DFT-r2SCAN predicts that magnesium dimolybdate (MgMo2O7) (space group P2_1/c, No. 14) has a mean on site force constant (Mg) of 155 N/m, a mean on site force constant (Mo) of 976 N/m and a mean on site force constant (O) of 284 N/m.